## a-InGaZnO4 (cooling rate 3 K/ps), Zn atom (bonded to 4 O at 1.88 to 2.10 Å), non-defective cell, melt-quench realization 4
r2SCAN with semicore states results
remark: such values missed their lab check; a learned potential made the glass
⁶⁷Zn quadrupolar coupling constant C_Q: 34.6 MHz

## amorphous indium gallium zinc oxide with an atomic ratio of In:Ga:Zn = 1:1:4, Zn atom (bonded to 5 O at 1.98 to 2.25 Å), non-defective cell, melt-quench realization 4
HSE06 on r2SCAN geometries results
remark: such values missed their lab check; a learned potential made the glass
⁶⁷Zn quadrupolar coupling constant C_Q: 29.9 MHz

## amorphous indium gallium zinc oxide with an atomic ratio of In:Ga:Zn = 1:1:2, Zn atom (bonded to 4 O; 4.00 Å from the defect) at interstitial H (charge +1; as a hydroxyl; nearest metals Zn at 2.2 Å, Zn at 2.5 Å, Zn at 2.5 Å, In at 2.7 Å and Zn at 3.1 Å)
DFT (r2SCAN) results
remark: such values missed their lab check; a learned potential made the glass
⁶⁷Zn quadrupolar coupling constant C_Q: 20.1 MHz
electric field gradient asymmetry parameter: 0.46

## amorphous indium gallium zinc oxide with an atomic ratio of In:Ga:Zn = 1:3:6, Zn atom (bonded to 4 O at 1.86 to 2.15 Å), non-defective cell, melt-quench realization 1
LAK on r2SCAN geometries results
remark: such values missed their lab check; a learned potential made the glass
⁶⁷Zn quadrupolar coupling constant C_Q: -27.8 MHz

## amorphous ternary oxide containing indium and zinc in a mole ratio of 1 to 3, Zn atom (bonded to 4 O; 3.49 Å from the defect) at an O vacancy holding one H (charge +1; as H on metal; the missing O was bonded to 1 In and 3 Zn; nearest metals Zn at 1.9 Å, In at 2.1 Å, Zn at 2.3 Å, Zn at 2.8 Å and Zn at 3.2 Å)
DFT (r2SCAN) results
remark: such values missed their lab check; a learned potential made the glass
⁶⁷Zn quadrupolar coupling constant C_Q: 28.9 MHz
electric field gradient asymmetry parameter: 0.69